Computed values

| Compound | Space group | Case | Theory | Calculated band gap [eV] |
|---|---|---|---|---|
| FeNi3PdPt3 | P4mm, No. 99 | - | hybrid DFT (HSE06) | 0.00 |
| Rb2CdGeSe4 | I-4 | - | DFT (LDA) | 1.39 |
| Cd5Se2Te5Zn2 | R3m, No. 160 | uniaxially strained by +1.6% along [0001] | hybrid DFT (HSE06) | 0.98 |
| Ga3InP4 | P-4m2, No. 115 | - | DFT (PBEsol) | 1.29 |